Calculated properties

When the (101̄0) face of hexagonal intermetallic UAu₂ (P6/mmm) (4.1 Å film) is calculated with rVV10 (remark: not the ground state), the work function Φ is 5.0 eV.
We ran HSE06 on the (112̄0) face of C40 tantalum digermanide (6.6 Å film) and found that its work function Φ is 4.2 eV.
We ran HSE06 on the (101̄0) face of trigonal intermetallic PdNiSn₂ (P3̄m1) (10.4 Å film) (remark: doubtful) and found that its work function Φ is 4.4 eV.
We ran HSE06 on a thin (100)-oriented layer of intermetallic V₆Mo (about 9 Å thick ({332} on the underlying cubic axes)) and found that its work function Φ is 4.0 eV.
We ran r²SCAN on the (110) face of monoclinic intermetallic ScNiAl₄ (P2₁/m) (3.8 Å film) and found that its work function Φ is 4.2 eV.
When a (111) film of Ni6Zn2N (about 12 Å thick (on the ordered crystal's own axes), with Cu for the outermost Ni) is calculated with HSE06, the work function Φ is 4.8 eV.
We ran PBEsol on the (101) face of tetragonal TiCuGeSi (P4/nmm) (10.0 Å film) and found that its work function Φ is 5.0 eV.
We ran PBEsol on the (110) face of tetragonal indium monobismuthide (I4/m) (8.5 Å film) and found that its work function Φ is 4.2 eV.